First-principles data

Si•(O₂Si) dangling bond near the Si(110)/SiO2 boundary, 1.4 Å into the amorphous SiO2 from interface 1 | hybrid DFT (HSE06) (remark: one site in one model; this method missed its lab check) | isotropic Si-29 hyperfine coupling constant of the atom with the largest spin density, charge state 0 -731.0 MHz
threefold-coordinated Si atom (C_3≡Si•) near the interface of SiO2 on polar 4H-SiC faces, 0.8 Å into the 4H-SiC from interface 1, the Si face, (0001), of 4H-SiC against SiO2 | hybrid DFT (HSE06) (remark: one site in one model; this method missed its lab check) | isotropic Si-29 hyperfine coupling constant of the atom with the largest spin density, charge state 0 -623.7 MHz